First-principles data

[r²SCAN] Ag4TeO5 (C2/c, no. 15): electron effective mass m* along a direction tilted 3° from the reciprocal axis a* = 0.51 m_0, electron effective mass me* along the b direction = 0.54 m_0, electron effective mass at 3° from the c axis = 0.66 m_0
[r²SCAN] CsSmMo2O8 (P-3m1): volume = 22.0 Å3/atom
[r²SCAN] Ta5W4Mn (P4/mmm): mean Bader charge on tantalum atoms = 0.70 e, mean Bader charge on tungsten atoms = -0.71 e, mean Bader charge on manganese atoms = -0.63 e
[r2SCAN+rVV10] Cs2U2S5 (Cmce, no. 64): per-atom electron population of the occupied Cs(5p) states = 6.0, band center ε_5p − E_VBM of occupied Cs states = -8.82 eV, per-atom electron population of the occupied U(6d) states = 2.3, per-atom electron population of the occupied U(5f) states = 2.8, band center ε_5f − E_VBM of occupied U states = -0.76 eV, per-atom electron population of the occupied S(3p) states = 4.6
[r2SCAN+rVV10] tellurium disulfide (TeS2) (Pbcn, no. 60): energy spacing of the two uppermost valence bands = 0.00 eV
[r²SCAN] Nb3V2W3 (Immm, no. 71) (remark: metallic, and in good metals electrons carry most of the heat): B/G ratio = 2.78, longitudinal speed of sound = 5.25 km s⁻¹, transverse elastic wave velocity vt = 2.59 km s⁻¹, average speed of sound = 2.91 km s⁻¹, Debye characteristic temperature = 344 K, minimum lattice thermal conductivity = 0.91 W m⁻¹ K⁻¹
[r²SCAN] Li6Be3(BO3)4 (P-1, no. 2): compression modulus = 102 GPa
[r²SCAN] La2NiC4 (Ibam, no. 72): Ni NQCC (absolute value) = 3.42 MHz, highest NQR transition frequency for Ni = 1.81 MHz
[r²SCAN] KGdW2O8 (C2/c): B/G ratio = 2.24, longitudinal speed of sound = 4.73 km s⁻¹, transverse elastic wave velocity vt = 2.50 km s⁻¹, average speed of sound = 2.79 km s⁻¹, Debye characteristic temperature = 350 K, minimum lattice thermal conductivity = 0.96 W m⁻¹ K⁻¹
[r²SCAN] Pd5TlSe (P4/mmm) (remark: metallic, and in good metals electrons carry most of the heat): B/G ratio = 3.98, longitudinal speed of sound = 4.04 km s⁻¹, transverse elastic wave velocity vt = 1.75 km s⁻¹, average speed of sound = 1.98 km s⁻¹, Debye characteristic temperature = 230 K, minimum lattice thermal conductivity = 0.64 W m⁻¹ K⁻¹
[r²SCAN] RbNiRhS3 (P2_1/m, no. 11): first-neighbor distance r(Ni–S) = 2.18 Å, first-neighbor distance r(Rh–S) = 2.37 Å, first-neighbor distance r(Rb–S) = 3.31 Å
[r²SCAN] SrCuSi (P6_3/mmc, no. 194): CIE 1976 lightness = 85, a* (CIELAB colour) = -4, CIELAB b* = 6, CIE 1976 a,b chroma = 7
[r²SCAN] Sr2NiSi2 (C2/m, no. 12): calculated band gap = 0.00 eV
[r²SCAN] ScV2 (I4/mmm, no. 139): CIE 1976 lightness = 78, a* (CIELAB colour) = 0.00, CIELAB b* = -1, CIE 1976 a,b chroma = 1
[r²SCAN] SrPt3Al2 (P6/mmm, no. 191): reflectance at 450 nm = 65 %, reflectance at 550 nm = 66 %, reflectance at 633 nm = 68 %, reflectance at 650 nm = 68 %
[r2SCAN+rVV10] Ba2CaPo3 (P-3m1, no. 164): hole effective mass in the ab plane = 0.64 m_0, mh* along c = 0.42 m_0
[HSE] RbSc5Se8 (C2/m, no. 12): calculated band gap = 1.88 eV
[r²SCAN] ZrMoFe4 (F-43m, no. 216): modulus of rigidity (G) = 91.5 GPa, elastic modulus = 231 GPa, Poisson's ratio ν = 0.26, density = 8.12 g/cm^3, B = 160 GPa, universal elastic anisotropy (AU) = 0.05
[r2SCAN+rVV10] LiYNpS4 (Imma, no. 74): calculated band gap = 1.19 eV
[r²SCAN] CaY2Zn3 (P4/mmm, no. 123): CIE 1976 lightness = 74, a* (CIELAB colour) = 5, CIELAB b* = -1, CIE 1976 a,b chroma = 5
[r2SCAN+rVV10] C9H9ClO (Fdd2): per-atom electron population of the occupied Cl(3p) states = 5.1, band center ε_3p − E_VBM of occupied Cl states = -3.03 eV
[r²SCAN] MnAu2Zn5 (I4/mmm, no. 139): log-log slope of magnetic moment versus volume = 0.75, B = 106 GPa
[HSE] Na2Ir(OH)6 (P-1, no. 2): calculated band gap = 1.99 eV
[r2SCAN with spin–orbit coupling] AgZnF6 (R-3, no. 148): magnetic anisotropy constant K = 0.33 MJ/m³, anisotropy energy E_ani = 0.21 meV per magnetic atom
[r²SCAN] Sr2Zn2Ge (C2/m, no. 12): ħω_p = 2.22 eV, r.m.s. Fermi speed = 3.79 ×10⁵ m/s, figure of merit ρ0λ = 40.6 ×10⁻¹⁶ Ω m², smallest principal plasma frequency = 1.74 eV, ωp,max = 2.74 eV, ρ0λ along the best axis = 28.3 ×10⁻¹⁶ Ω m²
[r²SCAN] Ca2NbIr3 (P6_3/mmc, no. 194): Nb NQCC (absolute value) = 113 MHz, highest NQR transition frequency for Nb = 18.8 MHz
[r²SCAN] Zr3V2Ga3 (P6_3/mcm, no. 193): volume = 17.9 Å3/atom
[r²SCAN] MnCo4Al5 (P4/mmm): per-atom electron population of the occupied Mn(3d) states = 5.9, band center ε_3d − EF of occupied Mn states = -2.38 eV, per-atom electron population of the occupied Co(3d) states = 8.1, band center ε_3d − EF of occupied Co states = -1.95 eV, per-atom electron population of the occupied Al(3p) states = 2.3, band center ε_3p − EF of occupied Al states = -4.28 eV
[r²SCAN] ScHf3C4 (P2/c): Bader volume averaged over Sc sites = 9.1 Å³, Bader volume averaged over Hf sites = 11.2 Å³, Bader volume averaged over C sites = 14.4 Å³
[r²SCAN] LaCo4B (P6/mmm, no. 191): on-site magnetic moment m_B = -0.08 Bohr magnetons
[r²SCAN] La4InC (Cmcm, no. 63): volume = 30.7 Å3/atom
[r²SCAN] Mg7Au2Sn (I4/mmm, no. 139): Re εr at 633 nm wavelength = -2.4, dielectric loss factor ε″ at 633 nm wavelength = 26